r2SCAN+rVV10 run on AlMe3 adsorbed on TiN(111), with a full layer of NH in the places of the next N, coverage 1.08 per nm², intact (remark: an idealized termination) finished: q_ads (Bader, net) = 0.03 e, ΔΦ = 1.57 eV
scalar-relativistic PBE0 run on free pair of neutral lanthanum and tantalum atoms, different orbitals for different spins, lowest state found (remark: unlike r2SCAN's) finished: difference between the numbers of majority- and minority-spin electrons at 1.5 Å = 2, difference between the numbers of majority- and minority-spin electrons at 1.6 Å = 2, difference between the numbers of majority- and minority-spin electrons at 1.8 Å = 2